{"compound": "the reaction Al(CH3)3* → Al(CH3)2* + CH3* on Ru(0001) precovered with 9.8 O per nm²", "system": "1.02 nm² cell", "method": "harmonic transition-state theory on RPBE//rev-vdW-DF2", "remark": "any barrier to entering the layer is left out; no saddle, as the path falls straight to the products; may be too fast, as any rise to the separated fragments isn't counted", "log10 of the reaction probability per collision from the gas (300 °C, if the layer doesn't block it)": -9.8}